Computed values

At the ωB97M-V/SMD//B3LYP-D4 level, the first transition state for In–N bond cleavage in InCl2(H2O)-NH2 (InN cluster model) by H3PO4 in water (3 further explicit waters, etchant at 1 mol/L, a path on which the metal first binds the new group; at this point: In-O forms) shows a bond order (Wiberg) of the In–N linkage to the departing fragment of 0.40, an intrinsic atomic orbital partial charge on the central indium atom of 1.34 e, a charge of the departing N atom in the intrinsic atomic orbital basis of -0.82 e and a Wiberg bond order (WBO) of the forming indium–oxygen bond of 0.06.
At the ωB97M-V/SMD//B3LYP-D4 level, the reaction intermediate for In–N bond cleavage by F⁻ in In(OH)F(H2O)-NHIn(OH)2(H2O) (InN cluster model) in aqueous solution (3 further explicit waters, etchant at 1 mol/L, a path on which the metal first binds the new group; at this point: with the bond whole and a new group other than water on the metal) shows a bond order (Wiberg) of the In–N linkage to the departing fragment of 0.42, an intrinsic atomic orbital partial charge on the central indium atom of 1.56 e and a charge of the departing N atom in the intrinsic atomic orbital basis of -1.01 e.
At the ωB97M-V/SMD//B3LYP-D4 level, the In(OH)2(H2O)-NHIn(OH)2(H2O) cluster model of InN at the first transition state of indium–nitrogen bond scission by HF2⁻ in water (3 further explicit waters, etchant at 1 mol/L, a path on which the metal first binds the new group; at this point: In-F forms) shows a bond order (Wiberg) of the In–N linkage to the departing fragment of 0.47, an intrinsic atomic orbital partial charge on the central indium atom of 1.56 e, a charge of the departing N atom in the intrinsic atomic orbital basis of -1.01 e and a Wiberg bond order (WBO) of the forming indium–fluorine bond of 0.12.
At the ωB97M-V/SMD//B3LYP-D4 level, the second transition state in the aqueous cleavage of the In-N bond of In(OH)F(H2O)-NHIn(OH)2(H2O) (a cluster model of InN) by HF (3 further explicit waters, etchant at 1 mol/L, a path on which the metal first binds the new group; at this point: In-N breaks and H transfer) shows a bond order (Wiberg) of the In–N linkage to the departing fragment of 0.11, an intrinsic atomic orbital partial charge on the central indium atom of 1.65 e and a charge of the departing N atom in the intrinsic atomic orbital basis of -1.02 e.
According to ωB97M-V/SMD//B3LYP-D4, the intermediate in the aqueous cleavage of the In-N bond of In(OH)2(H2O)-NHIn(OH)2(H2O) (a cluster model of InN) by H2O2 (keeping its O-O bond) (3 further explicit waters, etchant at 1 mol/L, a path on which the metal first binds the new group; at this point: with the bond whole and a new group other than water on the metal) has a bond order (Wiberg) of the In–N linkage to the departing fragment of 0.47, an intrinsic atomic orbital partial charge on the central indium atom of 1.56 e and a charge of the departing N atom in the intrinsic atomic orbital basis of -1.01 e.
At the ωB97M-V/SMD//B3LYP-D4 level, the first transition state for In–N bond cleavage in In(OH)F(H2O)-NHIn(OH)2(H2O) (InN cluster model) by HF in water (3 further explicit waters, etchant at 1 mol/L, a path on which the metal first binds the new group; at this point: In-F forms and In-O breaks) shows a bond order (Wiberg) of the In–N linkage to the departing fragment of 0.47, an intrinsic atomic orbital partial charge on the central indium atom of 1.59 e, a charge of the departing N atom in the intrinsic atomic orbital basis of -1.00 e and a Wiberg bond order (WBO) of the forming indium–fluorine bond of 0.15.
According to ωB97M-V/SMD//B3LYP-D4, the second transition state in the aqueous cleavage of the In-N bond of In(OH)2(H2O)-NHIn(OH)2(H2O) (a cluster model of InN) by H3PO4 (3 further explicit waters, etchant at 1 mol/L, a path on which the metal first binds the new group; at this point: In-O forms) has a bond order (Wiberg) of the In–N linkage to the departing fragment of 0.44, an intrinsic atomic orbital partial charge on the central indium atom of 1.57 e, a charge of the departing N atom in the intrinsic atomic orbital basis of -1.00 e and a Wiberg bond order (WBO) of the forming indium–oxygen bond of 0.12.
According to ωB97M-V/SMD//B3LYP-D4, the In(OH)F(H2O)-NHIn(OH)2(H2O) cluster model of InN at the first transition state of indium–nitrogen bond scission by HF2⁻ in water (3 further explicit waters, etchant at 1 mol/L, a path on which the metal first binds the new group; at this point: In-F forms) has a bond order (Wiberg) of the In–N linkage to the departing fragment of 0.49, an intrinsic atomic orbital partial charge on the central indium atom of 1.58 e, a charge of the departing N atom in the intrinsic atomic orbital basis of -1.00 e and a Wiberg bond order (WBO) of the forming indium–fluorine bond of 0.11.